Crystal, Symmetry, System, Functional, Remark, Work function [eV]
Ti5CrN6, C2/m, "(010) surface, 8.9 Å film", DFT-r2SCAN, not the ground state, 3.08
Ti5Ru, P63/mmc, "(10-10) surface, 9.4 Å film", DFT-r2SCAN, -, 3.85
Y2PTe(11-20), "P6_3/mmc, No. 194", film thickness 8.1 Å, DFT-HSE06, -, 3.35
InZn3Ca4(100), "I4/mmm, No. 139", film thickness 5.2 Å, DFT (LDA), -, 2.19
AlPd3(101), "I4/mcm, No. 140", film thickness 4.4 Å, DFT-PBEsol, -, 5.08
Sc6GeS5, C2/m, "(010) surface, 16.5 Å film", DFT-PBEsol, -, 3.04
Cu5Rh2(001), "C2/c, No. 15", film thickness 10.0 Å, r²SCAN+D3(BJ), -, 4.39
AlZn3(11-20), "R-3m, No. 166", film thickness 5.6 Å, DFT-PBEsol, -, 4.27